Computed values

With HISS, we obtain for V_O with 2 H added near the interface of Al2O3 on Ga-terminated GaAs(001) (0.1 Å into the amorphous Al2O3 from interface 1, the upper cation-terminated (001) face of GaAs against Al2O3) (remark: one site in one model; a metastable level in HSE06; the passivant doesn't stay bonded at the defect; includes a wider rearrangement of the stack; the same calculation in HSE06 missed its lab check) a Fermi level position above the GaAs VBM where the stable charge state changes between +4 and +3 of 0.76 eV and a Fermi level position above the GaAs VBM where the stable charge state changes between +3 and +2 of 0.27 eV. With PBEsol on HSE06 geometries, we obtain for the Li–Mn complex (Li_{Ga}–Mn_{Ga}) in gallium(III) nitride (GaN) (charge state 0, S = 1, approximately Cs symmetry) a N↑ − N↓ summed over all Ga atoms of 0.12 electrons, a N↑ − N↓ summed over all Li atoms of 0.00 electrons, a N↑ − N↓ summed over all Mn atoms of 1.75 electrons and a N↑ − N↓ summed over all N atoms of 0.12 electrons. Calculations on Lu on Hf's site next to Ta on Hf's site in monoclinic HfO2 [P21/c] (charge -1, spin 1/2, about C1 symmetry, nucleus: Hf with 7 O at 2.04 to 2.24 Å, 3.41 Å from the atom with the most spin) with PBEsol on HSE06 geometries yield a net unpaired spin inside the atomic Voronoi polyhedron of 0.013 electrons. Calculations on the Ti–vacancy complex (Ti_{Mg}–v_{O}) in magnesia (MgO) (charge -1, spin 3/2, about C4v symmetry, nucleus: O with 5 Mg at 2.07 to 2.09 Å and 1 Ti at 2.36 Å, 2.36 Å from the atom with the most spin) with hybrid DFT (HSE06) yield a ¹⁷O principal hyperfine coupling constant (smallest in magnitude) of 0.43 MHz, a ¹⁷O principal hyperfine coupling constant (middle by magnitude) of 0.43 MHz, a ¹⁷O HFC principal value A_ii (greatest in magnitude) of 0.88 MHz and a core spin-polarisation contribution to A_iso(¹⁷O) of 0.07 MHz. Calculations on Pb substituting for Zn in zinc(II) oxide (ZnO) (charge state +1, total spin 1/2, approximate point group C3v) with r²SCAN on HSE06 geometries yield a N↑ − N↓ summed over all O atoms of 0.76 electrons, a N↑ − N↓ summed over all Pb atoms of 0.20 electrons and a N↑ − N↓ summed over all Zn atoms of 0.04 electrons. With RPBE on rescaled r²SCAN geometries, we obtain for a free-standing 1.16 nm diameter [2-1-10] nanowire of Cu2Al3 [P-3m1] (30 atoms per repeat, as Al18Cu12, 300 K, current along the wire) (remark: not checked against measurements; functionals differ widely on its moments) a ballistic conductance G with a rigid -0.2 eV shift of the Fermi level of 8.16 G₀, a ballistic conductance G with a rigid -0.1 eV shift of the Fermi level of 8.60 G₀, a ballistic conductance G with a rigid +0.1 eV shift of the Fermi level of 9.10 G₀ and a ballistic conductance G with a rigid +0.2 eV shift of the Fermi level of 9.36 G₀. Calculations on an In atom (bonded to 5 O; 3.86 Å from the defect) at an O vacancy (charge +2; the missing O was bonded to 1 In and 2 Ga; nearest metals In at 1.8 Å, Ga at 2.2 Å, Ga at 2.5 Å, In at 3.2 Å and Ga at 3.5 Å) in non-crystalline In–Ga–Zn oxide with [In]:[Ga]:[Zn] = 1:4:1 with HSE06 on r²SCAN geometries (remark: such values missed their lab check, which had only other elements; a learned potential made the glass; includes a lasting rearrangement of the glass) yield a nuclear quadrupole interaction constant C_Q(¹¹⁵In) of 271 MHz. With r²SCAN+rVV10//rev-vdW-DF2, we obtain for the surface reaction CC(O)CCHO_ads → CC(O)CCO_ads + H_ads on single-crystal Ir(100) (remark: not checked against measurements) a reaction energy E_rxn, non-interacting separate adsorbates of 0.23 eV. Calculations on Au at the Σ17 (530)[001] symmetric tilt boundary in bcc Mo (solute coverage of one atom per 0.87 nm²) with DFT (r2SCAN) (remark: this method missed its lab check) yield an impurity segregation energy from substitutional solution in bulk molybdenum, energetically most favourable site (negative if bound) of -1.16 eV. Calculations on an O atom (bonded to 2 Ga and 1 Zn; 3.04 Å from the defect) at interstitial H (charge -1; as H on metal; nearest metals Zn at 1.7 Å, Zn at 1.7 Å, Zn at 3.2 Å, Ga at 3.3 Å and Ga at 3.3 Å) in gallium zinc oxide (amorphous, 1 Ga per 1 Zn) with DFT (r2SCAN) (remark: not checked against measurements; a learned potential made the glass; usually not the lowest form at this charge; without the cell's charged background, about 0.2 eV higher per unit of positive charge; with the core hole its sign may differ) yield an initial-state O 1s binding energy relative to the average for oxygen in the defect-free film of 0.19 eV and an O 1s BE shift (initial state only, same atom, defective minus pristine) of -0.01 eV. With harmonic transition-state theory on rev-vdW-DF2, we obtain for the reaction Ti(CH3)Cl3* + AlH3* → Ti(CH3)Cl2* + AlH3Cl* on the Al-terminated Al3Ti(110) surface (remark: this method missed its lab check on barriers) a log₁₀(k_1/s⁻¹), forward step, per site with θ = 1 for each adsorbed reactant, T = 200 °C of 5.7, a log₁₀(k_1/s⁻¹), forward step, per site with θ = 1 for each adsorbed reactant, T = 300 °C of 7.0, a log₁₀(k_1/s⁻¹), forward step, per site with θ = 1 for each adsorbed reactant, T = 400 °C of 7.9 and a log10 of the site-normalized backward rate constant in s⁻¹ at unit coverages, 300 °C of 8.2. With r²SCAN+rVV10, we obtain for an O vacancy near the interface of amorphous Al2O3 on monolayer WSe2 (interface 2, 4.9 Å into a-Al2O3, site CN = 3 (Al), ε_F at VBM of ML-WSe2, μ set by the O2 molecule) (remark: one site in one model; not converged with the cell's size; a lower structure may be missing; not checked against measurements) a defect formation energy in charge state +2 of 4.07 eV.